Computed values

Task: estimate the HSE06 on r2SCAN geometries result for an O atom (bonded to 2 In and 1 Ga; 3.68 Å from the defect) at an O vacancy (charge +2; the missing O was bonded to 1 In, 1 Ga and 1 Zn; nearest metals In at 2.6 Å, Zn at 2.9 Å and Zn at 3.4 Å) in amorphous InGaZnO4 of low density (5.24 g/cm³) (remark: such values missed their lab check; a learned potential made the glass; includes a lasting rearrangement of the glass).
Answer: C_Q (e²qQ/h) of ¹⁷O 4.93 MHz